First-principles data

formula & functional & shortest bond from adsorbate C to surface Ir [Å] & shortest bond from adsorbate O to surface Ir [Å] & longest C-C bond length within the adsorbate [Å] & C-O bond length within the adsorbate [Å] \\
\hline
CH$_3$C(CH$_2$)OH(ads) on Ir(100) & rev-vdW-DF2 & 2.11 & 2.27 & 1.51 & 1.48 \\